First-principles data

Q: What does MS-PBEl give for ZrWS2Te2 (space group P3m1) (at 6 GPa)?
A: The theoretical band gap is 0.00 eV.

Q: What does r²SCAN give for Zn3HgSSeTe2 (space group Cm)?
A: The mean distance from Hg to its 4 nearest neighbours is 2.724 Å and the mean distance from Zn to its 4 nearest neighbours is 2.532 Å.

Task: estimate the MS2 result for Cu1 Sc1 Se3 Zn1 (space group Cm) (remark: doubtful: it includes the strain energy of another functional's geometry).
Answer: formation energy -0.85 eV per atom

Q: What does r²SCAN give for In2 Te2 Zn3 (space group R-3m)?
A: The density is 7.178 g/cm³, the mean distance to the nearest neighbour is 2.928 Å, the lattice constant a is 5.657 Å, the lattice constant c is 17.05 Å and the mean distance from the Zn site to its 10 nearest neighbours is 2.943 Å.

Q: What does TASK give for Al1 In2 N4 Sc1 (space group Cmmm)?
A: The mean electron effective mass is 0.19 electron masses.

Q: What does PET-OMAD-S (machine-learned potential) give for Al2 N1 P1 (space group P-4m2)?
A: The volume is 14.8 Å³ per atom.

Task: estimate the r²SCAN result for Hg1 Te5 Zn4 (space group R3m).
Answer: theoretical band gap 0.87 eV

Q: What does r²SCAN give for Cu1 Hf1 Sn1 (space group P63mc)?
A: The volume is 18.4 Å³ per atom.

Q: What does SG4 give for Be1 S1 Te1 Zn1 (space group Pm)?
A: The mean electron effective mass is 0.27 electron masses.

Q: What does r²SCAN give for Ag2 In1 Ti1 (space group P4mm)?
A: The resistivity times mean free path, ρλ (in the basal plane) is 12.84 10⁻¹⁶ Ω m² and the resistivity times mean free path, ρλ (along c) is 12.67 10⁻¹⁶ Ω m².

Task: estimate the MACE-MPA-0 (machine-learned potential) result for Ge1 Pd1 Zr1 (space group P-62m).
Answer: bulk modulus 141 GPa

Q: What does r²SCAN give for Ag1 Cu1 Se4 Si1 Zn1 (space group I-4)?
A: The volume is 22.6 Å³ per atom.

Q: What does r²SCAN give for Au6 Nb2 Ta1 (space group R-3m)?
A: The lowest optical phonon at the zone centre (negative if imaginary) is 51.46 cm⁻¹.

Q: What does r²SCAN+D3(BJ) give for As4 O2 S3 Se1 (space group P1)?
A: The volume is 21.2 Å³ per atom.

Q: What does r²SCAN give for dimanganese arsenide (Mn2As) (space group P4/nmm)?
A: The lowest optical phonon at the zone centre (negative if imaginary) is 95.43 cm⁻¹.

Q: What does PET-OMat-S (machine-learned potential) give for B1 Ca1 Cu2 Zn2 (space group P4/mmm)?
A: The formation energy is -0.04 eV per atom.

Q: What does HISS+SOC give for Al1 Hf4 O2 Zn1 (space group P-6m2)?
A: The density of states within about 0.2 eV of the Fermi level is 0.525 states/eV per atom.

Task: estimate the HSE06 result for VNb3C2N2 (space group P4/mmm).
Answer: theoretical band gap 0.00 eV

Task: estimate the r²SCAN result for Al2 As4 Sn1 Zn1 (space group I-42m) (remark: without LO-TO splitting).
Answer: highest zone-center phonon frequency 361 cm⁻¹

Q: What does PBEsol give for Cu10 Ge1 Sn1 (space group C2/m) (under 1.5 GPa pressure)?
A: The theoretical band gap is 0.00 eV.

Task: estimate the PBEsol result for Ag3 F3 O3 W1 (space group R3).
Answer: static dielectric constant 12.9

Q: What does r²SCAN give for In6N5As (space group P31m)?
A: The lattice constant a is 6.349 Å, the lattice constant c is 5.930 Å, the density is 6.689 g/cm³ and the mean distance to the nearest neighbour is 2.199 Å.

Q: What does PET-OMat-S (machine-learned potential) give for Al3 As2 Ga1 N2 (space group P3m1) (lattice fixed to that of GaAl3N2P2) (remark: without LO-TO splitting)?
A: The highest zone-center phonon frequency is 704 cm⁻¹.

Q: What does HSE06+D3(BJ) give for In4 S3 Se1 (space group Cm)?
A: The theoretical smallest direct gap is 1.492 eV, the hole mass (harmonic mean over directions) is 0.316 m_e, the shear modulus (Hill average) is 18.38 GPa, the Young's modulus (Hill average) is 46.92 GPa and the Poisson's ratio (Hill average) is 0.276.

Q: What does evGW0@r²SCAN give for Cu2 Hg1 Se2 Si1 Te2 (space group C2)?
A: The theoretical band gap is 0.34 eV.

Q: What does r²SCAN give for Hf1 In1 Zr1 (space group P4/nmm) ((110) biaxial strain, ε = -1.2%)?
A: The volume is 22.7 Å³ per atom.

Task: estimate the LDA result for Cd1 Mg4 O5 (space group I-4m2) (+6.75% [001]/[100] shear strain).
Answer: mean electronic relative permittivity 3.557 and long-wavelength refractive index (mean over directions) 1.886

Q: What does PET-OMAD-S (machine-learned potential) give for Ge1 Si1 Ti2 Zr2 (space group Imma)?
A: The volume is 17.4 Å³ per atom.

Task: estimate the r²SCAN result for Ti2NbV2Fe (space group C2/m) (-1.5% biaxial strain in the (100) plane).
Answer: energy relative to the unstrained cell 5.818 meV/atom and mean in-plane stress, positive in tension -4.094 GPa

Task: estimate the DD-r²SCANH result for ZnSnTeO6 (space group P312).
Answer: theoretical smallest direct gap 4.578 eV

Q: What does LDA give for I5 Li1 Na1 Rb3 (space group Imm2)?
A: The mean electron effective mass is 0.26 electron masses.

Task: estimate the PET-MAD-S 1.6 (machine-learned potential) result for Al1 As1 N3 Sb3 (space group Pm).
Answer: bulk modulus 44 GPa